DFT results

Compound & Symmetry & Case & Theory & Remark & top zone-centre optical mode [1/cm] \\
\hline
CsSrCO₃F & P6̄m2, #187 & -0.75% (112̄0) biaxial strain & r2SCAN+D3(BJ)-ATM & without LO-TO splitting & 1456 \\